underdense amorphous InGaZnO4 of density 5.53 g/cm³, Zn atom (bonded to 4 O; 2.93 Å from the defect) at an O vacancy holding one H (charge -1; as H on metal; the missing O was bonded to 1 In, 2 Ga and 1 Zn; nearest metals Ga at 1.8 Å, In at 2.5 Å, Ga at 2.5 Å, Zn at 2.7 Å and Zn at 2.9 Å) | DFT-r2SCAN (remark: such values missed their lab check; a learned potential made the glass; it may ionize in a larger cell; metals trap two of the electrons, and in HSE06 such forms are almost never as stable as charge +1; includes a lasting rearrangement of the glass) | ⁶⁷Zn quadrupole coupling constant (C_Q): 29.8 MHz | EFG tensor asymmetry: 0.67